{"formula": "carborundum", "sg": "P3m1", "case": "Be substitutional on Si (BeSi) (site 1 of 5), 20% Be", "xc": "LAK", "reflectance R at λ = 589 nm [%]": 29.73, "n(589 nm)": 1.329, "imaginary part of the refractive index at 589 nm": 1.463, "n(193 nm)": 3.249, "imaginary part of the refractive index at 193 nm": 0.626}
{"formula": "Rb2CuCl2Br2", "sg": "Cmce", "case": "(001) surface, 7.1 Å film", "xc": "HSE06", "CBM depth below vacuum [eV]": 4.7}
{"formula": "Cu3O6Sr2Y", "sg": "P4/mmm", "case": "(101)-oriented surface, 3.6 Å film", "xc": "PBEsol+DMFT", "remark": "doubtful: the result may have an error that comes from the set-up or the analysis", "long-time d-shell moment in the paramagnet (maximum over sites) [Bohr magnetons]": 0.001, "maximum instantaneous local moment of a d shell [Bohr magnetons]": 0.236, "QP mass enhancement": 1.000}
{"formula": "potassium tetrafluoroargentate", "sg": "I4/mcm", "xc": "HSE06", "calculated largest gap near EF [eV]": 4.161, "calculated gap between the highest occupied and lowest unoccupied levels [eV]": 3.932}